Simulation summary

CaS3V [P4mm, #99], spins alternating (110) planes by PBE → net spin moment 0.0 μ_B/atom
VSnS2Se2 [P-6m2], at 6 GPa by PBE → net spin moment 0.1 μ_B/atom
Cr3KO9Si2 [Cmcm, #63] by r²SCAN → net spin moment 0.0 μ_B/atom
FeSi-type MnSi, +2% biaxial strain in the (111) plane by PBE → net spin moment 0.5 μ_B/atom [experimental value: unstrained MnSi (P213): saturation moment per atom 0.2 μB (below Curie temperature)]
Ge3V [Pm-3n, #223], -0.75% uniaxial strain along [111] by PBEsol → net spin moment 0.4 μ_B/atom
Ba2MnO6Se [R-3m, #166] by r²SCAN → net spin moment 0.0 μ_B/atom
FeNi5O6 [C2/m], +2% biaxial strain in the (001) plane by PBEsol (remark: not the ground state) → net spin moment 1.1 μ_B/atom
S2Se2VW [P3m1, #156], -2% biaxial strain in the (0001) plane by PBE+D3(BJ) → net spin moment 0.1 μ_B/atom
Cr3MnSi4 [R3, #146] by LAK (remark: doubtful) → net spin moment 0.7 μ_B/atom
corundum V2O3 [R-3c], -3% biaxial strain in the (10-10) plane, other dimensions held by r²SCAN (remark: doubtful: the cells may be in different spin or electronic states, so their differences needn't come from the stated change) → net spin moment 0.5 μ_B/atom
Mn2CoNiP2 [P21/m], +4.5% shear strain between [001] and [010] by PBEsol → net spin moment 0.8 μ_B/atom
CuF7PbV [C2, #5] by r²SCAN → net spin moment 0.3 μ_B/atom
Ca2ClFeO3, two-dimensional crystal, +1% biaxial strain in its plane by PBE → net spin moment 0.6 μ_B/atom
LiMg6MnO8 [P4/mmm, #123], +2% biaxial strain in the (100) plane by PBE → net spin moment 0.2 μ_B/atom
LuFe2B2 [I4/mmm] by PBE → net spin moment 0.6 μ_B/atom
YMoSe3 [P3m1], +3.6% biaxial strain in the (0001) plane by PBE → net spin moment 0.4 μ_B/atom